{"formula": "bare ruthenium(0001)", "case": "tetrakis(dimethylamido)hafnium adsorbed on a full inhibitor layer of CF3COOH (bound by CF3COOH → C2O2F3* + ½ H2; 6.3 per nm²), slab cell with a surface area of 1.57 nm²", "xc": "rev-vdW-DF2//r²SCAN+rVV10", "remark": "not checked against measurements; the adsorbed precursor is ionized, so this holds only at about one per cell", "molecular adsorption energy (negative if bound) [eV]": -0.80}
{"formula": "OH-terminated amorphous SiO₂ (4.1 OH nm⁻²)", "case": "H2 adsorbed on a full inhibitor layer of methanesulfonic acid (bound by MeSO3H + OH* → CH3SO3* + H2O; 3.4 per nm²), slab cell with a surface area of 1.45 nm²", "xc": "r²SCAN+rVV10", "remark": "this method missed its lab check on layers' densities and losses; one patch of a glass that a learned potential made; the slab has a lower form", "molecular adsorption energy (negative if bound) [eV]": -0.10}
{"formula": "amorphous Si3N4 with 4.3 NH2 and 4.3 NH per nm²", "case": "tetraisopropoxohafnium adsorbed on a full inhibitor layer of acetylacetone (enol) (bound by Hacac + NH2* → C5H7O2* + NH3; 3.4 per nm²), less one molecule per cell,, 1.16 nm² cell", "xc": "optB88-vdW//r²SCAN+rVV10", "remark": "not checked against measurements; crowded by its periodic images; one patch of a glass that a learned potential made; the slab has a lower form", "molecular adsorption energy (negative if bound) [eV]": -1.55}
{"formula": "bare tungsten(110)", "case": "HfCl4 adsorbed on a full inhibitor layer of ethanethiol (bound by EtSH → C2H5S* + ½ H2; 6.1 per nm²), less one molecule per cell,, slab cell with a surface area of 1.48 nm²", "xc": "optB88-vdW//r²SCAN+rVV10", "remark": "not checked against measurements; it binds more strongly between the inhibitors", "molecular adsorption energy (negative if bound) [eV]": -0.49}